DFT results

| Crystal | System | Functional | Remark | Result |
|---|---|---|---|---|
| cyclopentadiene molecule adsorbed on the (111) face of copper | - | detailed balance with unit sticking on rev-vdW-DF2 | this method missed its lab check on binding energies | common logarithm of the desorption rate coefficient k$_{des}$ in s⁻¹ at 200 °C 10.7; common logarithm of the desorption rate coefficient k$_{des}$ in s⁻¹ at 300 °C 11.7; common logarithm of the desorption rate coefficient k$_{des}$ in s⁻¹ at 400 °C 12.4 |
| a free-standing (111) film of 3 cation layers cut from polar orthorhombic (Pca21) HfO2 | polar axis c, with 1 × (OH⁻ added on the positive face and H⁺ added on the negative face) per 45 Å² cell | r2SCAN+rVV10 | not checked against measurements | polar displacement in the middle of the film as a fraction of the bulk value, along the bulk displacement direction 107 %; in-plane polar displacement of cations relative to anions at the film centre (magnitude) 0.241 Å; u$_{cation}$ − u$_{anion}$ at the slab center, projected on the normal pointing to the positive face 0.192 Å |